{"formula": "ZnBe3Te4 (zinc beryllium telluride)", "sg": "Pmn2_1", "xc": "r2SCAN", "clamped-ion permittivity ε∞ computed with the r2SCAN functional": 7.07}
{"formula": "TaPtAl intermetallic", "sg": "F-43m", "xc": "r2SCAN", "clamped-ion permittivity ε∞ computed with the r2SCAN functional": 19.64}
{"formula": "Cs4BaCaH8", "sg": "P4/nmm", "xc": "r2SCAN", "clamped-ion permittivity ε∞ computed with the r2SCAN functional": 3.16}
{"formula": "AgCu2TaTe2S2", "sg": "P2", "xc": "r2SCAN", "clamped-ion permittivity ε∞ computed with the r2SCAN functional": 6.60}
{"formula": "Cu5AuGa2Al4O12", "sg": "P2/m", "xc": "r2SCAN", "clamped-ion permittivity ε∞ computed with the r2SCAN functional": 5.62}
{"formula": "wadsleyite (Mg2SiO4)", "sg": "Imma", "xc": "r2SCAN", "clamped-ion permittivity ε∞ computed with the r2SCAN functional": 2.87}
{"formula": "Sr3Al2N4 (strontium aluminum nitride)", "sg": "Pnna", "xc": "r2SCAN", "clamped-ion permittivity ε∞ computed with the r2SCAN functional": 5.02}
{"formula": "BaCu2GeSe2S2", "sg": "Ama2", "xc": "r2SCAN", "clamped-ion permittivity ε∞ computed with the r2SCAN functional": 7.28}
{"formula": "HgZnIn2Ga2Sn2As2P6", "sg": "P1", "xc": "r2SCAN", "clamped-ion permittivity ε∞ computed with the r2SCAN functional": 11.40}
{"formula": "spinel Y2CdSe4", "sg": "Fd-3m", "xc": "r2SCAN", "clamped-ion permittivity ε∞ computed with the r2SCAN functional": 6.39}
{"formula": "Nb2O5 (niobium oxide)", "sg": "C2", "xc": "r2SCAN", "clamped-ion permittivity ε∞ computed with the r2SCAN functional": 4.76}
{"formula": "NaAlTe2 (sodium aluminum telluride)", "sg": "I4/mcm", "xc": "r2SCAN", "clamped-ion permittivity ε∞ computed with the r2SCAN functional": 6.62}
{"formula": "GaAlP12N22", "sg": "Pm", "xc": "r2SCAN", "clamped-ion permittivity ε∞ computed with the r2SCAN functional": 4.61}
{"formula": "Be2Ge2As3P", "sg": "C2", "xc": "r2SCAN", "clamped-ion permittivity ε∞ computed with the r2SCAN functional": 10.75}
{"formula": "Cu2Ga2TeS3", "sg": "C2", "xc": "r2SCAN", "clamped-ion permittivity ε∞ computed with the r2SCAN functional": 8.58}
{"formula": "ZnBe3Se4 (zinc beryllium selenide)", "sg": "I-42m", "xc": "r2SCAN", "clamped-ion permittivity ε∞ computed with the r2SCAN functional": 5.79}
{"formula": "orthorhombic antiperovskite Ca3GeO", "sg": "Pnma", "xc": "r2SCAN", "clamped-ion permittivity ε∞ computed with the r2SCAN functional": 12.95}
{"formula": "Al2Ge2TeO10", "sg": "P42/mnm", "xc": "r2SCAN", "clamped-ion permittivity ε∞ computed with the r2SCAN functional": 3.77}
{"formula": "Mg3As2", "sg": "I-42d", "xc": "r2SCAN", "clamped-ion permittivity ε∞ computed with the r2SCAN functional": 7.05}
{"formula": "BaCaMgH6 (barium calcium magnesium hydride)", "sg": "R3", "xc": "r2SCAN", "clamped-ion permittivity ε∞ computed with the r2SCAN functional": 3.46}
{"formula": "Li3Ta8Ir8Al3Sn5", "sg": "Pmm2", "xc": "r2SCAN", "clamped-ion permittivity ε∞ computed with the r2SCAN functional": 17.51}
{"formula": "Ba4Ca8H21F3", "sg": "P-62m", "xc": "r2SCAN", "clamped-ion permittivity ε∞ computed with the r2SCAN functional": 3.86}
{"formula": "CuBe3AlO5 (copper beryllium aluminum oxide)", "sg": "R3m", "xc": "r2SCAN", "clamped-ion permittivity ε∞ computed with the r2SCAN functional": 4.19}
{"formula": "ScV7O19", "sg": "R-3", "xc": "r2SCAN", "clamped-ion permittivity ε∞ computed with the r2SCAN functional": 2.79}
{"formula": "CuSi2P3", "sg": "Cc", "xc": "r2SCAN", "clamped-ion permittivity ε∞ computed with the r2SCAN functional": 12.68}
{"formula": "Zn4B6O12Se", "sg": "I-43m", "xc": "r2SCAN", "clamped-ion permittivity ε∞ computed with the r2SCAN functional": 3.35}
{"formula": "YCu2ScS4 (yttrium copper scandium sulfide)", "sg": "P2/m", "xc": "r2SCAN", "clamped-ion permittivity ε∞ computed with the r2SCAN functional": 7.99}
{"formula": "HfZrRu4Si2 (hafnium zirconium ruthenium silicide)", "sg": "P4/mmm", "xc": "r2SCAN", "clamped-ion permittivity ε∞ computed with the r2SCAN functional": 26.96}
{"formula": "As9S7", "sg": "P1", "xc": "r2SCAN", "clamped-ion permittivity ε∞ computed with the r2SCAN functional": 6.42}
{"formula": "CsCuPd3Se4 (cesium copper palladium selenide)", "sg": "P3m1", "xc": "r2SCAN", "clamped-ion permittivity ε∞ computed with the r2SCAN functional": 6.78}
{"formula": "Sr2Mg3Se5 (strontium magnesium selenide)", "sg": "R-3m", "xc": "r2SCAN", "clamped-ion permittivity ε∞ computed with the r2SCAN functional": 5.47}
{"formula": "chalcopyrite BeSiAs2", "xc": "r2SCAN", "clamped-ion permittivity ε∞ computed with the r2SCAN functional": 9.63}